crystal & symmetry & case & functional & result & lab value \\
\hline
In2AlN3 & P3m1 & Ge substituting for Al, 1 in 4 & PBEsol & lattice constant a 3.390 Å; unit-cell parameter c 8.413 Å; average distance from the dopant site to its 4 nearest neighbors 1.986 Å; volume change per atom 1.382 % & - \\
trigonal MoSSe3W & P3m1 & As replacing Se (site 2 of 3), 1 out of 12 & PBE+D3(BJ) & lattice constant a 3.256 Å; unit-cell parameter c 12.42 Å; average distance from the dopant site to its 3 nearest neighbors 2.551 Å; volume change per atom -0.791 % & - \\
TaNb3Sb4 & Cm & Ti substituting for Nb (site 2 of 4), 1 in 12 & PBE & lattice constant a 7.488 Å; cell length b 7.460 Å; unit-cell parameter c 12.84 Å; average distance from the dopant site to its 6 nearest neighbors 2.795 Å; volume change per atom -0.125 % & - \\
low quartz (O2Si) & - & Ga replacing Si, 1 out of 9 & PBE & lattice constant a 5.131 Å; unit-cell parameter c 5.552 Å; average distance from the dopant site to its 4 nearest neighbors 1.829 Å; volume change per atom 3.618 % & - \\
tetragonal AlFe2Mn & I4/mmm & W replacing Mn, 1 out of 8 & PBEsol & lattice constant a 3.974 Å; unit-cell parameter c 5.633 Å; average distance from the dopant site to its 8 nearest neighbors 2.459 Å; volume change per atom 1.548 % & - \\
monoclinic SZn & Cm & - & PBEsol & lattice constant a 6.554 Å; cell length b 3.783 Å; unit-cell parameter c 15.63 Å & - \\
rhombohedral Al2NP & R3m & S replacing P, S doping level: 25% & PBE & lattice constant a 3.460 Å; unit-cell parameter c 17.58 Å; volume change per atom -0.766 % & - \\
monoclinic B4CoFe2Ni & Pm & Ga replacing Fe (site 2 of 2), Ga doping level: 25% & PBEsol & lattice constant a 3.937 Å; cell length b 2.972 Å; unit-cell parameter c 5.424 Å; average distance from the dopant site to its 7 nearest neighbors 2.241 Å; volume change per atom 3.531 % & - \\
trigonal ordered AlSe0.75S0.25 & P3m1 & As replacing S, 1 out of 4 & PBE+D3(BJ) & lattice constant a 3.719 Å; unit-cell parameter c 15.82 Å; average distance from the dopant site to its 3 nearest neighbors 2.416 Å; volume change per atom 0.028 % & - \\
hexagonal CoFe & P-6m2 & - & PBEsol & lattice constant a 2.423 Å; unit-cell parameter c 3.862 Å; calculated density 9.707 g/cm³; average nearest-neighbor distance 2.385 Å; closest atom–atom distance 2.385 Å & CoFe (phase not stated): density = 8.3 g/cm³ (Permendur, nominal 50% Co) \\
Ge3N4 & I-43d & O substituting for N, 1 in 16 & PBE & lattice constant a 6.924 Å; average distance from the dopant site to its 3 nearest neighbors 1.955 Å; volume change per atom 2.025 % & - \\
orthorhombic O4SiTi & Cmmm & - & PBE & lattice constant a 6.307 Å; cell length b 6.371 Å; unit-cell parameter c 2.812 Å; calculated density 4.113 g/cm³; average nearest-neighbor distance 1.845 Å; closest atom–atom distance 1.826 Å & - \\
trigonal AsGa2InSb2 & P3m1 & Se replacing As, 1 out of 4 & PBEsol & lattice constant a 4.357 Å; unit-cell parameter c 10.59 Å; average distance from the dopant site to its 4 nearest neighbors 2.703 Å; volume change per atom 1.486 % & - \\
hexagonal MoS2TaTe2 & P-6m2 & W replacing Mo, 1 out of 4 & PBE+D3(BJ) & lattice constant a 3.280 Å; unit-cell parameter c 13.28 Å; average distance from the dopant site to its 6 nearest neighbors 2.428 Å; volume change per atom 0.161 % & - \\
Ge5Si & P3m1 & - & r2SCAN & lattice constant a 3.963 Å; unit-cell parameter c 19.66 Å & - \\
orthorhombic ordered Sn0.5Ge0.5O2 & Cmmm & Cl replacing O (next to 1 Ge and 2 Sn), 1 out of 16 & PBEsol & lattice constant a 6.782 Å; cell length b 6.577 Å; unit-cell parameter c 3.114 Å; average distance from the dopant site to its 3 nearest neighbors 2.362 Å; volume change per atom 7.228 % & - \\